Calculated properties

When cobalt chromium silicide (Co2CrSi) (Fm-3m) is calculated with RPBE, the magnetization M is 1.00 Bohr magnetons per atom.
We ran DFT-PBEsol on LiPdAl2 intermetallic (Fm-3m) and found that its near-Fermi-level density of states (DOS, window half-width ≈ 0.2 eV) is 0.223 states/eV per atom, its average band velocity magnitude at E_F is 10.73 10⁵ m/s, its Drude ħω_p (rms average over x, y and z) is 7.109 eV and its direction-averaged ρλ is 10.75 10⁻¹⁶ Ω m².
When Sc2Ge2Te5 (P-3m1) is calculated with GLLB-SC, the computed minimum direct band gap is 1.204 eV.
We ran DFT-PBE on CuPt-ordered InGaSb2 (R3m) (remark: without LO-TO splitting) and found that its maximum zone-center phonon frequency (no LO-TO splitting) is 199 1/cm.
When TlGaPAs (P3m1) (+2% uniaxial deformation along [0001], cell otherwise fixed) is calculated with MACE-MPA-0 (machine-learned potential), the energy difference ΔE with respect to the unstrained lattice is 3.349 meV atom⁻¹ and the uniaxial stress (+ tensile, − compressive) is 2.038 GPa.
When rhombohedral Al4C3 (biaxially strained by +3% in the (0001) plane) is calculated with DFT-PBEsol, the harmonic average of the effective mass of holes over crystal directions is 0.695 m₀, the energy difference ΔE with respect to the unstrained lattice is 25.74 meV atom⁻¹ and the average in-plane stress (tensile positive) is 11.28 GPa.
When Si2CGe (P3m1) is calculated with DFT-PBEsol, the a is 3.435 angstrom, the c-axis length is 11.77 angstrom, the ρ is 3.889 g cm⁻³ and the average nearest-neighbor distance is 2.055 angstrom.
We ran DFT-PBEsol on tantalum titanium silicide (TaTi3Si4) (Pm) and found that its V/N is 14.6 Å^3/atom.